Crystal & Space group & Case & Method & Energy relative to the unstrained structure [meV/atom] & Uniaxial normal stress (compression negative) [GPa] \\
\hline
ZnMg$_2$O$_3$ & I4/mmm & +1.6% uniaxial strain along [001], other dimensions held & TM & 1.905 & 4.632 \\